Measurements on SnSe (Pnma) find a density of 6.17 g/cm³ (273 K) and a cohesive energy of 619 kJ/mol, or 3.21 eV per atom (heats of formation). We ran r²SCAN+rVV10 on π-SnSe (P213) and found that its density is 5.93 g/cm³, its energy above competing phases is 16 meV/atom and its cohesive energy is 3.55 eV/atom.
When Ga23Sn2As11P12(01-14) (P3m1) is calculated with r²SCAN, the surface energy is 0.8 J/m2.
We ran HSE on TlCrGeSeS3 (P21/m) and found that its calculated band gap is 0.7 eV.
We ran r²SCAN+rVV10 on CaPb2Y7Bi6Te24 (R3m) and found that its formation energy is -0.9 eV/atom.
We ran HSEsol on BiSbClF7 (P-1) and found that its calculated least direct gap is 5.32 eV, its calculated band gap with spin-orbit coupling is 4.89 eV, its density is 3.77 g/cm³ and its energy above competing phases is -2 meV/atom.
We ran r²SCAN on TiFeGe (Pnma) and found that its shear modulus is 79 GPa and its Young's modulus is 199 GPa.
We ran r²SCAN on Re8Al9Ge7 (P4mm) and found that its formation energy is -0.2 eV/atom.
We ran r²SCAN on AgTa4S8 (P3m1) and found that its volume is 21 Å³/atom.
When SrNb2O4 (Pbcm) is calculated with HSE, the volume is 13 Å³/atom.
When SrCrN2 (P21/c) is calculated with r²SCAN, the bulk modulus is 92 GPa.
We ran r²SCAN+U ΔSCF, scaled to measurement on BaCaSiO4 (P3m1) (remark: in a strongly distorted host) and found that its estimated energy of Ce³⁺'s lowest 4f-5d absorption is 3.27 eV.
We ran r²SCAN on Ta5B6(0 1 0) (Cmmm) and found that its surface energy is 3.9 J/m2.